formula & space group & functional & remark & energy of formation [eV per atom] \\
\hline
trigonal HfSbCl & P3m1 & LDA & doubtful: it includes the strain energy of another functional's geometry & -1.0 \\
Mo2GeSi3 & Amm2 & PBE & doubtful: it includes the strain energy of another functional's geometry & -0.4 \\
tetragonal ZrCuSiAs & P4/nmm & PET-MAD-S 1.6 (machine-learned potential) & - & -0.7 \\
monoclinic cadmium hafnate & Cm & MACE-MPA-0 (machine-learned potential) & - & -2.6 \\